First-principles data

vdW-DF2 gives neutral $\mathrm{V_{Cd}}$ (next to 4 Se) in MgCd$_5$S$_2$Se$_4$ (R3) (24-site supercell) (remark: doubtful: the moment doesn't fit the electron count, so bands are partly filled on this k-mesh) a net spin moment of the cell of 1.53 μB and a largest spin moment on one atom of 0.196 μB.
PBEsol+U predicts that Sr2ZrMnO6 (Fm-3m) (remark: not the ground state) has a largest spin moment on one atom of 3.007 μB.
GGA-PBEsol gives neutral $\mathrm{V_{Hf}}$ in HfCoNi$_4$ (F$\bar{4}$3m) (24-site supercell) a mean outward shift of the defect site's first shell of neighbours of -0.034 Å and a largest shift of a host atom of 0.107 Å.
GGA-PBEsol predicts that neutral $\mathrm{V_{P}}$ in YNiP (P6$_3$/mmc) (36-site supercell) has a density of states within about 0.4 eV of the Fermi level of 0.485 states/eV per atom.
TM gives neutral $\mathrm{Bi_{Te}}$ (site 2 of 2) in Ag$_5$BiTe$_6$ (C2/m) (36-site supercell) (remark: doubtful: the cells may differ in a second way, such as a distortion that only some of them made, so their differences needn't come from the stated change) a density of states within about 0.4 eV of the Fermi level of 0.484 states/eV per atom.
rVV10 gives $\mathrm{Al_{Ta}}$ (site 1 of 2) in 4Hb-TaS$_2$ (1 in every 12 substituted) a density of states within about 0.4 eV of the Fermi level of 0.512 states/eV per atom.
PET-OMat-S (machine-learned potential) predicts that Mo substituting for V in Hf2Nb2VC5 (R3m) (1 in 4) has a substitution energy of 0.60 eV.
PET-OMAD-S (machine-learned potential) predicts that wurtzite CdTe has an elastic constant C44 of 11.52 GPa, a Poisson's ratio (Hill average) of 0.354, a longitudinal speed of sound in a polycrystal of 3.153 km/s, a transverse speed of sound in a polycrystal of 1.498 km/s and an elastic Debye temperature of 154.4 K. When CdTe (F-43m) is measured, the Poisson's ratio is 0.4. When CdTe (sphalerite, F-43m) is measured, the Debye temperature is 164 K (0 K). When CdTe (zincblende, F-43m) is measured, the longitudinal speed of sound is 3.35 km/s and the transverse speed of sound is 1.7 km/s (300 K).